First-principles data

According to rev-vdW-DF2, atomic nitrogen incorporated interstitially just below the Si-terminated (10-12) facet of NbSi$_2$ (least strongly bound atom of the N adlayer (9.8 nm⁻², 10 per cell), lowest-energy site at a depth of up to 2.15 Å, other adatoms remaining on the surface) (remark: the layer reconstructs the surface, and other reconstructions may be lower) has a frozen-host frequency of the lowest-lying of the three vibrational modes of the nitrogen atom of 456 cm-1, a wavenumber ν̃ of the second highest of three localised nitrogen vibrations in a static lattice of 667 cm-1 and a N vib. freq. (fixed host, max. of 3 modes) of 746 cm-1.

According to r2SCAN meta-GGA, an added nitrogen atom in amorphous Ta$_{50}$C$_{25}$N$_{25}$ (in one cell, at the highest saddle of the easiest endless path, with nearby atoms C 1.48, Ta 2.06, Ta 2.06, Ta 2.09 Å away) (remark: a learned potential made the glass; no mode is imaginary here, as the unstable one also moves the host) has a N vib. freq. (lowest of 3, fixed host) of 325 cm-1, a frozen-host N vibrational frequency ν$_2$ (second of three in ascending order) of 674 cm-1 and an ω$_{max}$ of the three N vibrational modes in the frozen-host approximation of 769 cm-1.

At the rev-vdW-DF2 level, the saddle-point configuration for an inward N hop at the Si-terminated ZrSi$_2$(021) surface (axes c < a < b, the most weakly bound atom of an adsorbed layer of 4.9 N atoms/nm² (3 per cell), with the others left on the surface, between its most stable site up to 2.58 Å deep and that 2.58 to 5.16 Å deep) shows a lower transverse-mode frequency of nitrogen in the rigid-lattice approximation of 270 cm-1 and a higher frequency of the two N modes orthogonal to the reaction coordinate in a rigid host of 855 cm-1.

According to rev-vdW-DF2, the nitrogen atom adsorbed on the Sc termination of ScSi(010) (axes c < a < b, the most weakly bound atom of an adsorbed layer of 10.3 N atoms/nm² (6 per cell), with the others left on the surface, most stable site) has a frozen-host frequency of the lowest-lying of the three vibrational modes of the nitrogen atom of 337 cm-1, a wavenumber ν̃ of the second highest of three localised nitrogen vibrations in a static lattice of 488 cm-1 and a N vib. freq. (fixed host, max. of 3 modes) of 643 cm-1.

At the rev-vdW-DF2 level, the activated complex for nitrogen diffusion into the (100) face of molybdenum (nitrogen coverage 1.3 nm⁻², connecting the most favorable sites at most 2.15 Å and 2.15–4.3 Å beneath the surface) shows a lower transverse-mode frequency of nitrogen in the rigid-lattice approximation of 560 cm-1 and a higher frequency of the two N modes orthogonal to the reaction coordinate in a rigid host of 662 cm-1.

At the r2SCAN meta-GGA level, an added nitrogen atom in amorphous Ti$_{35}$Al$_{15}$N$_{50}$ (single cell, highest saddle point on the lowest-barrier percolation path, Ti neighbors at 1.81, 1.98 and 2.23 Å) (remark: a learned potential made the glass; no mode is imaginary here, as the unstable one also moves the host) shows a N vib. freq. (lowest of 3, fixed host) of 177 cm-1, a frozen-host N vibrational frequency ν$_2$ (second of three in ascending order) of 428 cm-1 and an ω$_{max}$ of the three N vibrational modes in the frozen-host approximation of 748 cm-1.